{"compound": "zinc beryllium telluride ZnBe3Te4", "space_group": "C2", "method": "TASK", "calculated smallest vertical gap minus fundamental gap at the TASK level [eV]": 0.07}
{"compound": "aluminum rhodium selenide AlRhSe3", "space_group": "R3m", "method": "TASK", "calculated smallest vertical gap minus fundamental gap at the TASK level [eV]": 0.17}
{"compound": "magnesium tin phosphide MgSnP2", "space_group": "I-42d", "method": "TASK", "calculated smallest vertical gap minus fundamental gap at the TASK level [eV]": 0.11}
{"compound": "gallium iridium selenide GaIrSe3", "space_group": "R3m", "method": "TASK", "calculated smallest vertical gap minus fundamental gap at the TASK level [eV]": 0.49}
{"compound": "ZnIn3S4", "space_group": "R-3m", "method": "TASK", "calculated smallest vertical gap minus fundamental gap at the TASK level [eV]": 0.00}
{"compound": "Li2BeBCN", "space_group": "P-6m2", "method": "TASK", "calculated smallest vertical gap minus fundamental gap at the TASK level [eV]": 0.47}
{"compound": "GaAlSi6As2", "space_group": "R3m", "method": "TASK", "calculated smallest vertical gap minus fundamental gap at the TASK level [eV]": 0.75}
{"compound": "ordered Hg0.5Cd0.5I2", "space_group": "I-4", "method": "TASK", "calculated smallest vertical gap minus fundamental gap at the TASK level [eV]": 0.00}
{"compound": "barium titanium oxide BaTi2O5", "space_group": "C2", "method": "TASK", "calculated smallest vertical gap minus fundamental gap at the TASK level [eV]": 0.53}
{"compound": "ordered Ge0.5Si0.5Se2", "space_group": "I-4", "method": "TASK", "calculated smallest vertical gap minus fundamental gap at the TASK level [eV]": 0.40}
{"compound": "Se2S", "space_group": "C2", "method": "TASK", "calculated smallest vertical gap minus fundamental gap at the TASK level [eV]": 0.22}
{"compound": "CuGaSi2As4", "space_group": "I-4", "method": "TASK", "calculated smallest vertical gap minus fundamental gap at the TASK level [eV]": 0.29}
{"compound": "ordered Cd0.25Zn0.75S", "space_group": "P-43m", "method": "TASK", "calculated smallest vertical gap minus fundamental gap at the TASK level [eV]": 0.00}
{"compound": "GeSiP2H2", "space_group": "Cm", "method": "TASK", "calculated smallest vertical gap minus fundamental gap at the TASK level [eV]": 0.00}
{"compound": "aluminum tin oxide Al2SnO5", "space_group": "Cmcm", "method": "TASK", "calculated smallest vertical gap minus fundamental gap at the TASK level [eV]": 0.07}
{"compound": "gallium aluminum arsenide Ga2Al7As9", "space_group": "P63cm", "method": "TASK", "calculated smallest vertical gap minus fundamental gap at the TASK level [eV]": 0.00}
{"compound": "barium gold indium oxide Ba2AuInO4", "space_group": "P4/mmm", "method": "TASK", "calculated smallest vertical gap minus fundamental gap at the TASK level [eV]": 0.28}
{"compound": "InGa2Al10Sb11As2", "space_group": "C2", "method": "TASK", "calculated smallest vertical gap minus fundamental gap at the TASK level [eV]": 0.04}
{"compound": "epsilon-VO(PO4)", "space_group": "Cc", "method": "TASK", "calculated smallest vertical gap minus fundamental gap at the TASK level [eV]": 0.03}
{"compound": "layered LiRhO2", "method": "TASK", "calculated smallest vertical gap minus fundamental gap at the TASK level [eV]": 0.02}
{"compound": "PdPS", "space_group": "Pbcn", "method": "TASK", "calculated smallest vertical gap minus fundamental gap at the TASK level [eV]": 0.18}
{"compound": "2H-AuAlO2", "space_group": "P63/mmc", "method": "TASK", "calculated smallest vertical gap minus fundamental gap at the TASK level [eV]": 1.32}
{"compound": "AlSnF5", "space_group": "P21/c", "method": "TASK", "calculated smallest vertical gap minus fundamental gap at the TASK level [eV]": 0.03}
{"compound": "cadmium beryllium telluride CdBe3Te4", "space_group": "I-42m", "method": "TASK", "calculated smallest vertical gap minus fundamental gap at the TASK level [eV]": 0.26}